The reaction O-Fe(iPr-amd)* + H2S → O-Fe(SH)* + HiPr-amd (co-reactant's ligand exchange; following O-H* + Fe(iPr-amd)2 → O-Fe(iPr-amd)* + HiPr-amd; the grafted Fe is bonded to one O and one OH of the surface; iPr-amd = N,N'-diisopropylacetamidinato) on silanol-terminated SiO2(101) in the α-cristobalite structure, αOH = 4.9 OH/nm² (single silanols only) (surface supercell of 1.63 nm²) was studied in HSE06-D3(BJ)//r²SCAN+rVV10 (remark: r2SCAN+rVV10 missed its lab check on barriers), where its activation barrier (from the adsorbed state) equals 0.23 eV, its transition-state energy (relative to the separated reactants) equals -0.40 eV, its reverse barrier (from the adsorbed products) equals 1.23 eV and its overall barrier (largest rise from any state to a later one, desorption included) equals 1.91 eV.